Compound & Symmetry & System & Theory & DOS within ~0.4 eV of E$_F$ [states/eV per atom] \\
\hline
W5Ge2Si8 & C2/m & Ta substituting for W (site 3 of 3), 20% Ta & WC & 0.227 \\